Compound	Theory	Remark	Result
Σ9 (111)/(-1-15)[1-10] asymmetric tilt grain boundary in rock-salt MgO	r2SCAN	not checked against measurements	grain boundary energy 2.408 J/m²; excess volume per area 1.26 Å
the Σ5 (001) twist grain boundary in L12 Al3Sc	PBEsol	not checked against measurements	grain boundary energy 0.887 J/m²
Σ11 (113)[1-10] symmetric tilt grain boundary in rock-salt ZrN	PBEsol	not checked against measurements	grain boundary energy 2.552 J/m²
(102)[010] symmetric tilt grain boundary in θ-CuAl2	PBEsol	not checked against measurements; sensitive to the k-points	grain boundary energy 0.392 J/m²
asymmetric 90° grain boundary (-2 -2 1)/(1 2 -2) in C49 ZrSi2	r2SCAN	not checked against measurements; nearly the same lattice carries on across it, as at a twin	grain boundary energy 0.82 J/m²
the Σ9 (111)/(-1-15)[1-10] asymmetric tilt grain boundary in CsCl-type RhAl	RPBE	not checked against measurements	grain boundary energy 1.472 J/m²
the (31-43) twin boundary in hcp Zr	PBEsol	the same calculation in r2SCAN missed its lab check; may depend on the cell's size; the boundary is a wide layer	grain boundary energy 0.579 J/m²
asymmetric 52.2° grain boundary (5 -11 3)/(-5 -9 7) (Σ31) in fcc Al	PBEsol	not checked against measurements; sensitive to the k-points	grain boundary energy 0.5 J/m²
Σ35 (513)[11-2] symmetric tilt grain boundary in fluorite NiSi2	RPBE	not checked against measurements; a lower structure may exist	grain boundary energy 0.768 J/m²
Σ27 (552)[1-10] symmetric tilt grain boundary in fcc Rh	RPBE	the same calculation in r2SCAN missed its lab check	grain boundary energy 1.216 J/m²
Σ21 (111) twist grain boundary in fcc Ir	r2SCAN	this method missed its lab check	grain boundary energy 0.913 J/m²; excess volume per area 0.13 Å
the Σ3 (110)/(114)[1-10] asymmetric tilt grain boundary in diamond-cubic Ge	PBEsol	not checked against measurements; may depend on the cell's size	grain boundary energy 0.328 J/m²